Computed values

Calculations on the (100) surface of RbICl [P-1] (13.7 Å film) with HSE06 yield a computed band gap of 3.0 eV.

Calculations on a (10-10) slab of Au-Ag compound Au5Ag [P-62m] (slab thickness = 12.9 Å) with HSE06 yield a computed band gap of 0.0 eV.